{"formula": "HfF4(-111) facet", "case": "ligand transfer F* + SiCl2(CH3)2 → Cl* + SiFCl(CH3)2, which hands Cl to a top Hf atom (originally bonded to 6 F), A = 1.78 nm² per surface cell", "xc": "RPBE//r2SCAN+rVV10", "remark": "r2SCAN+rVV10 missed its lab check on barriers; a more strongly bound state lies off this path", "overall barrier including desorption (largest rise from any state to a later one) [eV]": 1.41}
{"formula": "fluorinated m-HfO2(-111), F areal density 18.3 × 10¹⁴ cm⁻²", "case": "ligand transfer F* + HBr → Br* + HF, which hands Br to a top Hf atom (originally bonded to 5 F and 3 O), A = 1.31 nm² per surface cell", "xc": "HSE06-D3(BJ)//r2SCAN+rVV10", "remark": "r2SCAN+rVV10 missed its lab check on barriers; a higher saddle may lie on the way; a lower path may exist; a surface atom is also pulled from its site; other bonds change too; the product has a lower form; the saddle covers only part of the step; the starting site has a lower form; the surface is metastable, as it has a lower form", "overall barrier including desorption (largest rise from any state to a later one) [eV]": 1.03}
{"formula": "diffusion of subsurface C toward the Al/Ru-terminated RuAl(110) surface", "case": "from the preferred subsurface site in the top 2.15 Å to the preferred adsorption site, at 1.3 C atoms per nm²", "xc": "r2SCAN+rVV10 on rescaled rev-vdW-DF2 geometries", "remark": "not checked against measurements; the slab may have a lower magnetic state", "energy barrier for the entire pathway, neglecting zero-point vibrational energy [eV]": 0.58}
{"formula": "H-terminated Si(111) with one H per top-layer Si atom", "case": "etch step (*Si)SiF3 + F(g) → *Si• + SiF4(g) (F• breaking the last Si-Si back bond), A = 1.15 nm² per surface cell", "xc": "HSE06-D3(BJ)//r2SCAN+rVV10", "remark": "this method missed its lab check on barriers; its electronic state is in doubt; no saddle was found; semilocal DFT tends to lower or remove radicals' barriers", "overall barrier including desorption (largest rise from any state to a later one) [eV]": 0.27}
{"formula": "bare rutile SnO2(110)", "case": "etch step *Sn + *OH + HBr(g) → *Sn-Br + H2O(g) (HBr turning OH into H2O; once the site has reacted with 1 HBr), 1.29 nm² cell", "xc": "RPBE//r2SCAN+rVV10", "remark": "not checked against measurements; a better way to the gas may need less; no saddle was found; sensitive to the slab's thickness", "overall energy barrier (largest increase from any state to a subsequent one, including desorption) [eV]": 1.35}
{"formula": "hydroxyl-covered α-phase Al2O3(0001), terminal OH 5.1 nm⁻², bridging OH 5.1 nm⁻²", "case": "etch step *Al + *OH + HBr(g) → *Al-Br + H2O(g) (HBr turning OH into H2O), 1.37 nm² slab model", "xc": "RPBE//r2SCAN+rVV10", "remark": "not checked against measurements; a barrierless path may exist; a better way to the gas may need less; a higher saddle may lie on the way; other bonds change too; the saddle covers only a later part of the step", "overall energy barrier (largest increase from any state to a subsequent one, including desorption) [eV]": 0.43}
{"formula": "(101) face of α-cristobalite (SiO2) bearing 4.9 single silanols (≡Si–OH) per square nanometre", "case": "reaction O-Al(OiPr)2* + H2O → O-Al(OH)(OiPr)* + iPrOH (co-reactant's ligand exchange; following O-H* + Al(OiPr)3 → O-Al(OiPr)2* + iPrOH; the grafted Al is bonded to one O and one OH of the surface), lateral cell size 1.63 nm²", "xc": "RPBE//r2SCAN+rVV10", "remark": "r2SCAN+rVV10 missed its lab check on barriers; the path ends above the lowest product, and the step's own rise may be far lower", "overall energy barrier including desorption (largest rise from any state to a subsequent one) [eV]": 1.26}